First-principles data

Ta5Cr (space group P4/mmm) was studied in WC, where its density of states within about 0.2 eV of the Fermi level equals 1.246 states/eV per atom.
Within PET-MAD-S 1.6 (machine-learned potential), trigonal V<sub>2</sub>HfBaO<sub>8</sub> (space group P-3m1) is found to have a shear modulus (Hill average) of 29.98 GPa, a Young's modulus (Hill average) of 78.56 GPa, an elastic constant C11 of 128.1 GPa, an elastic constant C12 of 63.80 GPa, an elastic constant C13 of 37.99 GPa and an elastic constant C33 of 97.86 GPa.
monoclinic GaCsTe<sub>2</sub> (space group C2/c) was studied in optB86b-vdW (remark: doubtful: it includes the strain energy of another functional's geometry), where its energy of formation equals -0.7 eV per atom.
Within GGA-PBEsol, orthorhombic ordered Mg<sub>0.5</sub>Zn<sub>0.5</sub>O (space group Pmmn) is found to have a lowest optical phonon at the zone centre (negative if imaginary) of 132.2 cm⁻¹, a mean lattice thermal conductivity at 300 K of 11.83 W/(m K) and a mean lattice thermal conductivity at 300 K with a single isotope of each element of 12.01 W/(m K).
Within r²SCAN+D3(BJ), monoclinic Pt<sub>2</sub>SnS<sub>2</sub>Se<sub>4</sub> (space group C2/m) is found to have a volume of 22 Å³ per atom.
orthorhombic ordered In<sub>0.2</sub>Al<sub>0.8</sub>Sb<sub>0.2</sub>As<sub>0.8</sub> (space group Imm2) (under 6 GPa) was studied in HSE, where its computed band gap equals 0.9 eV.
Within optPBE-vdW, monoclinic Nb<sub>2</sub>TaS<sub>6</sub> (space group Cm) is found to have a density of states within about 0.4 eV of the Fermi level of 0.698 states/eV per atom, a highest zone-centre vibration of the computed cell of 378.6 cm⁻¹ and an energy of mixing from TaS2 and NbS2 in the R3m structure of -1.124 meV/atom.
Mo4IrPt3 (space group Amm2) was studied in r²SCAN, where its electron-phonon coupling constant λ equals 0.356 and its electrons' mean free path at 300 K equals 7.713 nm.
monoclinic ordered KCuSe<sub>0.5</sub>S<sub>0.5</sub> (space group C2/m) was studied in r²SCAN, where its volume equals 23 Å³ per atom.
RbNaAuBi (space group Ama2) was studied in HSE, where its computed smallest direct gap equals 1.130 eV.
monoclinic Pb<sub>3</sub>SnF<sub>4</sub>Br<sub>4</sub> (space group Cm) (uniaxially strained by +1.6% along [010]) was studied in DD-RSH-CAM+SOC, where its computed smallest direct gap equals 3.450 eV.
Within GGA-PBEsol, tetragonal Fr<sub>2</sub>PI<sub>4</sub>Br (space group I4mm) is found to have a bulk modulus of 8 GPa.
rhombohedral TaAlCa<sub>2</sub>O<sub>6</sub> (space group R-3) was studied in r²SCAN+D3(BJ)-ATM (remark: doubtful), where its hole mass (harmonic mean over directions) equals 2.862 m_e.
Within r²SCAN, rhombohedral CdThNAs (space group R-3m) is found to have a hole mass (harmonic mean over directions) of 0.496 m_e.
cubic VAg<sub>3</sub>Te<sub>4</sub> (space group P-43m) was studied in PET-OMat-S (machine-learned potential), where its longitudinal speed of sound in a polycrystal equals 2.569 km/s, its transverse speed of sound in a polycrystal equals 1.551 km/s and its elastic Debye temperature equals 156.8 K.
tetragonal Pd<sub>2</sub>NiTi (space group P4/mmm) (under 6 GPa) was studied in TM, where its density of states within about 0.2 eV of the Fermi level equals 0.454 states/eV per atom and its mean Fermi velocity equals 2.233 10⁵ m/s.
tetragonal ordered Ba<sub>0.5</sub>Ca<sub>0.5</sub>RhGe (space group P4mm) was studied in SCAN (remark: doubtful: it includes the strain energy of another functional's geometry), where its energy of formation equals -0.8 eV per atom.
hexagonal Ca<sub>3</sub>BPO<sub>3</sub> (space group P6<sub>3</sub>/mmc) was studied in GGA-PBEsol, where its lowest optical phonon at the zone centre (negative if imaginary) equals 80.92 cm⁻¹, its mean electronic relative permittivity equals 5.072, its mean lattice thermal conductivity at 300 K equals 2.960 W/(m K), its lattice thermal conductivity across the c axis at 300 K equals 2.777 W/(m K), its lattice thermal conductivity along the c axis at 300 K equals 3.326 W/(m K) and its mean lattice thermal conductivity at 300 K with a single isotope of each element equals 2.998 W/(m K).
tetragonal Al<sub>2</sub>PtMo (space group P4/mmm) was studied in GGA-PBEsol, where its volume equals 14 Å³ per atom.
Within AFQMC, monoclinic CsBr<sub>2</sub> (space group C2/m) is found to have a cohesive energy of 2.548 eV/atom.
tetragonal ordered Hf<sub>0.5</sub>Zr<sub>1.5</sub>Au (space group P4mm) was studied in r²SCAN, where its volume equals 21 Å³ per atom.
Within LDA, monoclinic PtSBr<sub>2</sub> (space group P2<sub>1</sub>/m) is found to have a volume of 22 Å³ per atom.
monoclinic ordered MgBiS<sub>2</sub>Br<sub>0.5</sub>Cl<sub>0.5</sub> (space group Cm) was studied in r²SCAN, where its hole mass (harmonic mean over directions) equals 1.278 m_e.
InGeO3 (space group P-31m) was studied in r²SCAN+rVV10, where its mean electron mass equals 0.26 electron masses.
Zr2TaNbO8F2 (space group P2) (+2.25% biaxial strain in the (001) plane, other dimensions held) was studied in PET-OMAD-S (machine-learned potential) (remark: without LO-TO splitting), where its top optical phonon equals 851 cm⁻¹.
Within SCAN, tetragonal SnZnP<sub>2</sub> (space group P-4m2) ((001) in-plane biaxial strain of -0.8%) is found to have a volume of 22 Å³ per atom.
NaLi2Zr3Rh3Sn3 (space group Imm2) (at 12 GPa) was studied in r²SCAN+rVV10+SOC, where its volume equals 16 Å³ per atom.
Within PET-OMat-S (machine-learned potential), Li2BaI4 (space group C2/m) is found to have a lowest optical phonon at the zone centre (negative if imaginary) of 19.38 cm⁻¹.
tetragonal Zn<sub>4</sub>YMg<sub>3</sub> (space group P4/mmm) was studied in GGA-PBEsol, where its lowest optical phonon at the zone centre (negative if imaginary) equals 44.33 cm⁻¹.
Sb2OSTe (space group C2/m) was studied in rVV10, where its mean electron mass equals 0.35 electron masses.
rhombohedral PtCa<sub>2</sub>Se (space group R-3m) (same cell size and shape as Ba<sub>2</sub>PtSe) was studied in DD-RSH-CAM, where its computed band gap equals 1.7 eV.
Within GGA-PBEsol, tetragonal CoAuSr<sub>2</sub>Si<sub>2</sub> (space group P-4m2) (remark: not the ground state) is found to have a lowest optical phonon at the zone centre (negative if imaginary) of 95.17 cm⁻¹.